Simulation summary

At the r2SCAN+rVV10 level, HexSH adsorbed on amorphous SiO2 with 4.1 Si-CH3 per nm² (coverage 0.69 per nm², intact) (remark: one small patch, and a learned potential made the glass) shows a net Bader charge on the adsorbate of 0.02 e and a vacuum level shift on adsorption of 0.17 eV.